First-principles data

Crystal & Space group & Method & Remark & Semi-local surface gap normalised to the bulk value, E$_{g}$,surf/E$_{g}$,bulk [%] \\
\hline
GaTa$_{3}$O$_{9}$ & Pmma & derived from a search for surface states (r2SCAN) & the crystal distorts in a learned potential & 92 \\
Cd$_{2}$BeO$_{3}$ & Cmc2$_{1}$ & derived from a search for surface states (r2SCAN) & may differ on a face or cut of like energy & 97 \\
Sr3Ge2B6O16 & P-1 & derived from a search for surface states (r2SCAN) & - & 91 \\
Sr2MgUO6 & P21/c & derived from a search for surface states (r2SCAN) & may differ on a face or cut of like energy & 64 \\
Sr$_{3}$AlSbO$_{7}$ & I4mm & derived from a search for surface states (r2SCAN) & may differ on a face or cut of like energy; a learned potential puts a cut that couldn't be used 0.22 J/m² lower & 60 \\
Ba$_{4}$In$_{6}$O$_{13}$ & Iba2 & derived from a search for surface states (r2SCAN) & may differ on a face or cut of like energy & 100 \\
Ag$_{2}$CuPS$_{4}$ & Pmn2$_{1}$ & derived from a search for surface states (r2SCAN) & may differ on a face or cut of like energy & 100 \\
disilver chromate & Pnma & derived from a search for surface states (r2SCAN) & may differ on a face or cut of like energy & 80 \\
Tl2ZnGeTe4 & I-42m & derived from a search for surface states (r2SCAN) & may differ on a face or cut of like energy; a narrow gap among heavy atoms, without spin-orbit coupling & 100 \\
Ag$_{2}$CdGeS$_{4}$ & Pc & derived from a search for surface states (r2SCAN) & - & 92 \\
DyAgTe2 & P-421m & derived from a search for surface states (r2SCAN) & 4f levels left out & 100 \\
ZnBeTe$_{2}$ & I-42d & derived from a search for surface states (r2SCAN) & may differ on a face or cut of like energy & 94 \\
Ca3Al2O6 & I4/mmm & derived from a search for surface states (r2SCAN) & may differ on a face or cut of like energy & 99 \\
Ca$_{2}$Sn$_{3}$O$_{8}$ & C2/m & derived from a search for surface states (r2SCAN) & - & 98 \\
Mg2Ge3O8 & C2/m & derived from a search for surface states (r2SCAN) & - & 97 \\
B & Pnnm & derived from a search for surface states (r2SCAN) & may differ on a face or cut of like energy & 41 \\
GaAlAsP & R3m & derived from a search for surface states (r2SCAN) & may differ on a face or cut of like energy & 79 \\
InGaBr$_{3}$ & P2$_{1}$/c & derived from a search for surface states (r2SCAN+rVV10) & may differ on a face or cut of like energy & 98 \\
half-Heusler ScPtSb & - & derived from a search for surface states (r2SCAN) & may differ on a face or cut of like energy & 22 \\
Bi$_{2}$Mg$_{4}$O$_{9}$ & P-3c1 & derived from a search for surface states (r2SCAN) & may differ on a face or cut of like energy & 100 \\
Ag2MgSnSeS3 & Cm & derived from a search for surface states (r2SCAN+rVV10) & a learned potential puts a cut that couldn't be used 0.16 J/m² lower & 88 \\
Bi2Pt2O7 & Fd-3m & derived from a search for surface states (r2SCAN) & may differ on a face or cut of like energy & 0.00 \\
B3 beryllium selenide & - & derived from a search for surface states (r2SCAN) & - & 91 \\
Ba$_{2}$ZnN$_{2}$ & I4/mmm & derived from a search for surface states (r2SCAN) & - & 75 \\
hexagonal BaTiO3 & P63/mmc & derived from a search for surface states (r2SCAN) & may differ on a face or cut of like energy; the crystal distorts in a learned potential & 87 \\
zinc orthosilicate-III & Pnma & derived from a search for surface states (r2SCAN) & may differ on a face or cut of like energy & 89 \\
hexagonal Al$_{4}$SiC$_{4}$ & - & derived from a search for surface states (r2SCAN) & may differ on a face or cut of like energy; a learned potential puts a cut that couldn't be used 0.64 J/m² lower & 0.00 \\
pyrite-type platinum diphosphide & - & derived from a search for surface states (r2SCAN) & - & 14 \\
HgZn$_{4}$S$_{5}$ & R3m & derived from a search for surface states (r2SCAN+rVV10) & - & 100 \\
spinel Y$_{2}$CdSe$_{4}$ & Fd-3m & derived from a search for surface states (r2SCAN+rVV10) & may differ on a face or cut of like energy & 71 \\
BaCuSeF & P4/nmm & derived from a search for surface states (r2SCAN) & may differ on a face or cut of like energy & 87 \\
Sr3Zr2O7 & I4/mmm & derived from a search for surface states (r2SCAN) & - & 98 \\